Simulation summary

calcium monophosphide (space group P-62m, hexagonal), V$_{Ca}^{0}$, Wyckoff position 3g (0.64, 0, 0.5), Ca-rich limit; r²SCAN; defect formation energy without geometry optimisation: 4.41 eV; ΔM$_{net}$: 0.0 μB
ScZr4Se8 (space group R-3m), neutral Zr vacancy, site 3b at 0 0 0.5, Zr-rich; r²SCAN; defect formation energy without geometry optimisation: 2.39 eV; ΔM$_{net}$: 0.0 μB
ScB$_4$ (scandium boride) (space group P4/mbm, tetragonal), V$_{B}^{0}$, 4e (0, 0, 0.2), B-rich environment; r²SCAN; defect formation energy without geometry optimisation: 2.73 eV; ΔM$_{net}$: 0.0 μB
rock-salt YN (space group Fm-3m), neutral N vacancy, N-rich; r²SCAN; defect formation energy without geometry optimisation: 3.95 eV